Computed values

When the (100) face of scandium indium sulfide (Sc₂InS₄) (Fd3̄m) is calculated with r2SCAN, the surface energy is 0.41 J/m². We ran RPBE on the (100) face of zinc vanadium oxide (ZnV₂O₄) (Fd3̄m) and found that its adsorption energy of N by RPBE is 0.55 eV. We ran r2SCAN on the intermetallic Zr₅CuPb₃ (0001) surface (P6₃/mcm) and found that its work function is 3.47 eV. When the Nb₃SiN (131) surface (Cmcm) is calculated with r2SCAN, the surface energy is 2.02 J/m². We ran r2SCAN on sodium titanium fluoride (Na₂TiF₅) (P2₁/c) and found that its bulk modulus is 46 GPa. We ran r2SCAN on chromium cobalt boride (CrCoB₃) (Cmcm) and found that its net moment is 0.00 μB per atom. When K₁₀O₃I₄ (I4/mmm) is calculated with r2SCAN, the bulk modulus is 19 GPa. When CsCu3O2 (P-3m1) is calculated with r2SCAN (remark: another defect is cheaper), the energy of the cheapest swap of two unlike atoms is 2.64 eV. When intermetallic Pt₂Tl₃ (R3̄c) is calculated with r2SCAN, the volume is 24.9 Å³ per atom. When intermetallic Tb₆Ni₂Ga (Immm) is calculated with r2SCAN, the volume is 24.6 Å³ per atom. We ran HSE06+TS (on r2SCAN+rVV10's structures) on BaSnF4 (P4/nmm) (scheme: MBD-FI, parts: layers) and found that its exfoliation energy in HSE06+TS is 29.6 meV/Å². When intermetallic NbPd₂Pt (Pmmn) is calculated with r2SCAN, the volume is 15.4 Å³ per atom. When barium yttrium selenide (BaY₂Se₄) (Pnma) is calculated with HSE06, the calculated least direct gap is 2.21 eV. We ran HSE06 on beta-HfB₂O₅ and found that its calculated least direct gap is 6.42 eV and its calculated band gap with spin-orbit coupling is 6.27 eV. We ran r2SCAN on CsCl-type ScZn and found that its density is 4.96 g/cm³, its cohesive energy is 3.16 eV/atom and its states at Fermi level is 0.747 per eV per atom. We ran r2SCAN on lanthanum nickel germanide (LaNi₆Ge₄) (P6̄m2) and found that its shear modulus is 57 GPa and its Young's modulus is 152 GPa. We ran the study of adsorption in BEEF-vdW (on RPBE's structures) on the (001) face of palladium selenide (Pd₅Se₈) (P1̄) (slab: large) and found that its spread of the adsorption energy of O over BEEF-vdW's ensemble is 0.20 eV, its spread of the adsorption energy of CO over BEEF-vdW's ensemble is 0.06 eV and its spread of the adsorption energy of O less that of CO over BEEF-vdW's ensemble is 0.21 eV. When La3O3Se (C2/m) is calculated with r2SCAN+rVV10, the energy of formation is -3.27 eV per atom. We ran HSE06 on hafnium tin oxide (HfSn₃O₈) (P2) and found that its calculated band gap is 4.10 eV. We ran HSE06 on hexagonal antiperovskite Ba₃SbN (P6₃/mmc) and found that its complexity factor of the holes in HSE06 is 0.9, its hole mass in HSE06, in the lightest direction is 0.23 mₑ, its hole mass in HSE06, in the heaviest direction is 0.39 mₑ, its least vertical distance from the holes' band to the next, near its edge, in HSE06 is 0.04 eV, its assured complexity factor of the holes in HSE06 is 0.9 and its assured density-of-states mass of the holes in HSE06 is 0.29 mₑ. When Mo5As4 (I4/m) is calculated with r2SCAN, the bulk modulus is 162 GPa. When BaZr(AsO₄)₂ (C2/m) is calculated with HSE06, the volume is 16.3 Å³ per atom. When Sc6S5 (C2/m) is calculated with r2SCAN+rVV10, the shear modulus is 54 GPa and the Young's modulus is 136 GPa. We ran revTPSS on nickel silicide (Ni₇Si₃) (C2/m) and found that its energy of formation is -0.56 eV per atom. When the ordered Ge₀.₅Si₀.₅O₂ (123) surface (I4̄) is calculated with r2SCAN (remark: may be polar), the surface energy is 1.73 J/m². When the (001) face of copper rhodium tin sulfide (CuRhSnS₄) (P4₁22) is calculated with r2SCAN, the surface energy is 0.70 J/m². We ran r2SCAN on the (100) surface of Nb3Ge (P42/n) and found that its surface energy is 2.30 J/m². When intermetallic Mg₂Rh₃Zn (Cmmm) is calculated with r2SCAN, the shear modulus is 71 GPa and the Young's modulus is 183 GPa. We ran r2SCAN on the (301) face of rhenium phosphide (ReP₃) (Pnma) and found that its surface energy is 1.48 J/m². We ran r2SCAN on intermetallic Pu₁₁Ru₄Sn₉ (Cmmm) and found that its largest atomic moment is 5.39 μB, its magnetisation is 1.13 T, its size of the spin polarisation at Fermi level is 61 % and its lead of parallel spins over the best other order is 20 meV per magnetic atom. We ran the study of adsorption in HSE06+D4 (starting from r2SCAN's structures) on the ordered Mg₀.₅Cd₀.₅GeP₂ (100) surface (I4̄) and found that its adsorption energy of O by HSE06+D4 is -0.29 eV, its adsorption energy of S by HSE06+D4 is -1.39 eV and its adsorption energy of O less that of S by HSE06+D4 is 1.10 eV. We ran r2SCAN+rVV10 on Bi14CrO24 (P1) and found that its density is 8.75 g/cm³, its energy above competing phases is 2 meV/atom and its cohesive energy is 4.19 eV/atom.